Calculated properties

The (100) surface of Pd4Te in Fdd2 was studied in DFT (r2SCAN), where its surface energy equals 0.99 J/m2.

Ti₂VMo₂(10-11) surface in #166 was studied in DFT (r2SCAN), where its surface energy equals 2.56 J/m2.

Within DFT (r2SCAN), the (110) surface of nickel antimonate (NiSb₂O₆) in #136 is found to have a surface energy of 1.36 J/m2.

Within r2SCAN+rVV10, the (21-30) surface of CoAl6Ge2 in P-62m (no spin) is found to have a surface energy of 1.15 J/m2.

Within DFT (r2SCAN), the (100) surface of CuTa2O6 in P42/mnm is found to have a surface energy of 1.05 J/m2.

Na₂Ga₂GeS₆(130) surface in #43 was studied in DFT (r2SCAN) (remark: perhaps lowered by a distortion), where its surface energy equals 0.57 J/m2.

Within r2SCAN+rVV10, the (001) surface of magnesium hydroxyfluoride (Mg(OH)F) in #62 is found to have a surface energy of 0.72 J/m2.

The (110) surface of Fe4RhSi in P4/mmm was studied in DFT (r2SCAN), where its surface energy equals 2.10 J/m2.

Within DFT (r2SCAN), orthorhombic Cu₃AsS₄(010) surface is found to have a surface energy of 0.29 J/m2.

HoPdZn(11-21) surface in #189 was studied in DFT (r2SCAN), where its surface energy equals 1.20 J/m2.

The (331) surface of Sc2Ni in Fd-3m (no spin) was studied in r2SCAN+rVV10, where its surface energy equals 1.73 J/m2.

Within DFT (r2SCAN), Sr₂OsTaO₆(001) surface in #12 is found to have a surface energy of 1.39 J/m2.

BaLaCuTe₃(130) surface in #63 was studied in DFT (r2SCAN), where its surface energy equals 0.35 J/m2.

Y₄Al₄O₁₁(11-2) surface in #1 was studied in DFT (r2SCAN), where its surface energy equals 1.53 J/m2.

The (102) surface of Ag2InGaS4 in I-42m was studied in DFT (r2SCAN), where its surface energy equals 0.42 J/m2.

Within DFT (r2SCAN), RbScPo₂(10-11) surface in #166 is found to have a surface energy of 0.30 J/m2.